Simulation summary

compound  space group  system  method  remark  surface energy σ [J m⁻²]
B2 CoHf(110)  -  8.8 Å thin film  DFT-PBEsol  not the ground state  1.86
ordered Ge0.5Si0.5O2(001)  P21/c  9.3 Å thin film  MACE-MPA-0+D3(BJ) (machine-learned potential)  -  2.01